Calculated properties

When Al(CH3)2Cl(ads) → Al(CH3)2(ads) + Cl(ads) on Al3Ta(110) (Al termination, C precoverage 8.6 nm⁻²) (supercell area of 1.4 nm²) is calculated with rev-vdW-DF2 (remark: the layer has a lower arrangement that the search missed; the surface itself rearranges; may include a further rebuilding of the surface; further bonds break past the saddle), the transition-state Al–Cl bond length for the bond being broken is 3.09 Å, the ν‡ (magnitude of the imaginary frequency, fixed slab) is 95 1/cm and the change in forward activation energy on including zero-point energy is -0.02 eV.
When AlCl3(ads) → AlCl2(ads) + Cl(ads) on Al/Cu-terminated θ-CuAl2(101) is calculated with rev-vdW-DF2, the transition-state Al–Cl bond length for the bond being broken is 3.07 Å, the ν‡ (magnitude of the imaginary frequency, fixed slab) is 78 1/cm, the net adsorbate charge at the transition state from Bader analysis is -0.40 e and the change in forward activation energy on including zero-point energy is -0.01 eV.
We ran rev-vdW-DF2 on AlCl3* → AlCl2* + Cl* on Al/Ir-terminated IrAl(110) with 2.9 preadsorbed CH2CHCH2 per nm² (supercell area of 1.02 nm²) (remark: the saddle has no imaginary mode on a rigid slab) and found that its transition-state Al–Cl bond length for the bond being broken is 3.52 Å, its net adsorbate charge at the transition state from Bader analysis is -0.02 e and its change in forward activation energy on including zero-point energy is -0.01 eV.
We ran rev-vdW-DF2 on cleavage of Al(CH3)2Cl* into Al(CH3)2* and Cl* on NiAl(110) with Al/Ni termination and 3.0 preadsorbed EtCp per nm² (supercell area of 1.64 nm²) (remark: getting through the layer probably has a higher barrier) and found that its transition-state Al–Cl bond length for the bond being broken is 2.70 Å, its ν‡ (magnitude of the imaginary frequency, fixed slab) is 65 1/cm, its net adsorbate charge at the transition state from Bader analysis is -0.18 e and its change in forward activation energy on including zero-point energy is 0.00 eV.